First-principles data

r2SCAN meta-GGA run on Ca3V2O8 (C2/m, no. 12), Zr_V defect, 1 out of 8 finished: net spin moment of the cell = 1 μB, largest spin moment on one atom = 0.676 μB
DFT-LDA run on SnS2 (R-3m, no. 166), Ta_Sn defect (site 2 of 2), 1 out of 12 (remark: doubtful: the moment doesn't fit the electron count, so bands are partly filled on this k-mesh) finished: net spin moment of the cell = 0.556 μB, largest spin moment on one atom = 0.141 μB
r2SCAN+D4 run on In8Te2Se3S3 (Pm, no. 6), neutral In_Te defect (site 2 of 2), periodic cell with 32 atoms (remark: doubtful) finished: net spin moment of the cell = 0.333 μB, largest spin moment on one atom = 0.034 μB
r2SCAN meta-GGA run on CaH2O2 (P-3m1), neutral H vacancy, 45-atom cell finished: net spin moment of the cell = 1 μB, largest spin moment on one atom = 0.887 μB
SCAN+rVV10 run on Mg4AlNbO8 (F-43m, no. 216), neutral V_Al defect, periodic cell with 56 atoms finished: net spin moment of the cell = 3 μB, largest spin moment on one atom = 0.547 μB
DFT-LDA run on CsAu3S2 (P-3m1), Cl substituting for S, 1 in 12 finished: net spin moment of the cell = 0.987 μB, largest spin moment on one atom = 0.207 μB
r2SCAN meta-GGA run on Al7As2Sb5 (Cm, no. 8), neutral V_Al defect (site 7 of 7), periodic cell with 42 atoms (remark: doubtful) finished: net spin moment of the cell = 0.426 μB, largest spin moment on one atom = 0.084 μB
PBEsol+D3(BJ) run on SrCaSi (P31m, no. 157), Ga_Si defect (next to 6 Ca and 3 Sr), 1 out of 9 (remark: doubtful) finished: net spin moment of the cell = 0.003 μB, largest spin moment on one atom = 0.000 μB
PBEsol+D3(BJ) run on KNaMg2P2 (P4mm, no. 99), neutral V_P defect (site 1 of 2), periodic cell with 24 atoms (remark: doubtful) finished: net spin moment of the cell = 0.000 μB, largest spin moment on one atom = 0.000 μB
r2SCAN+D3(BJ) run on CuInSiO4 (Imma, no. 74), Ga_Si defect, 1 out of 6 finished: net spin moment of the cell = 1 μB, largest spin moment on one atom = 0.302 μB
DFT-LDA run on AlSb (F-43m, no. 216), Ge_Al defect, 1 out of 27 (remark: doubtful) finished: net spin moment of the cell = 0.000 μB, largest spin moment on one atom = 0.000 μB
MS-PBEl run on MnWO4 (Cmcm, no. 63), neutral V_Mn defect, periodic cell with 36 atoms (remark: not the ground state) finished: net spin moment of the cell = 23 μB, largest spin moment on one atom = 4.424 μB